First-principles data

HSE predicts that an As dangling bond (backed by one Al, one Ga and one In) with added OH near the interface of Al2O3 on As-terminated In0.5Ga0.5As(001) (0.8 Å from interface 2 on the In0.5Ga0.5As side, bottom As-terminated In0.5Ga0.5As(001) surface in contact with Al2O3) (remark: one site in one model; shallow levels aren't counted; a lower structure may be missing; the passivant also bonds to other atoms; the passivant doesn't stay bonded at the defect; the defect moves or rebonds away from this site; a nearby site is lower; a lower state of another sort isn't counted) has a stable charge state at the VBM of In0.5Ga0.5As of 0.00 e and a stable charge q at the In0.5Ga0.5As conduction-band edge Fermi level position of -2 e.